* HfBaP$_2$ (space group C2/m, no. 12): TM density of electronic states g(E) within roughly 0.4 eV on either side of the Fermi level 0.210 states/eV per atom
* Ga2AlInN2As2 (space group Pm): vdW-DF-cx density of electronic states g(E) within roughly 0.4 eV on either side of the Fermi level 0.036 states/eV per atom
* Sn$_2$Ru (space group I4/mcm, no. 140): DFT (LDA) density of electronic states g(E) within roughly 0.4 eV on either side of the Fermi level 0.694 states/eV per atom
* Ga$_3$Au$_3$SSe$_5$ (space group Cm, no. 8), lattice fixed to that of In$_3$Ga$_3$SSe$_5$: PBEsol+D3 density of electronic states g(E) within roughly 0.4 eV on either side of the Fermi level 0.315 states/eV per atom
* TaW2Ti (space group Imm2): r²SCAN+SOC density of electronic states g(E) within roughly 0.4 eV on either side of the Fermi level 0.872 states/eV per atom
* HgGaNiCo (space group Pmmm, no. 47): DFT (r2SCAN) density of electronic states g(E) within roughly 0.4 eV on either side of the Fermi level 0.695 states/eV per atom, maximum zone-centre phonon frequency ω$_{max}$ of the modelled cell 254.2 cm⁻¹
* TiCrSe2 (space group P-31m): N12 density of electronic states g(E) within roughly 0.4 eV on either side of the Fermi level 0.812 states/eV per atom, DOS spin polarization near E$_F$ 8.95 %, maximum site-projected spin moment 2.044 Bohr magnetons
* GeTe$_2$ (germanium ditelluride) (space group P$\bar{3}$m1, no. 164): optB88-vdW density of electronic states g(E) within roughly 0.4 eV on either side of the Fermi level 0.601 states/eV per atom
* Cu$_9$PdLi$_2$ (space group P$\bar{3}$m1, no. 164): DFT-PBEsol density of electronic states g(E) within roughly 0.4 eV on either side of the Fermi level 0.315 states/eV per atom, G$_H$ 45.40 GPa, Young's modulus (Voigt–Reuss–Hill average) 122.1 GPa, maximum zone-centre phonon frequency ω$_{max}$ of the modelled cell 434.1 cm⁻¹, E$_{mix}$ (ref. PdCu$_3$ and LiCu$_3$, both Pm$\bar{3}$m) -5.940 meV per atom, Poisson's ratio (Voigt–Reuss–Hill average) 0.345
* CdMg$_3$Au$_2$Pd$_6$ (space group I4mm, no. 107), lattice fixed to that of Pd$_6$Au$_2$Zn$_3$Cd: rev-vdW-DF2 density of electronic states g(E) within roughly 0.4 eV on either side of the Fermi level 0.249 states/eV per atom
* PdFeSc$_2$ (space group P4/mmm, no. 123): vdW-DF-cx density of electronic states g(E) within roughly 0.4 eV on either side of the Fermi level 0.500 states/eV per atom
* Au$_8$Sr$_2$CaBa (space group C2/m, no. 12): DFT (r2SCAN) density of electronic states g(E) within roughly 0.4 eV on either side of the Fermi level 0.336 states/eV per atom, maximum zone-centre phonon frequency ω$_{max}$ of the modelled cell 156.2 cm⁻¹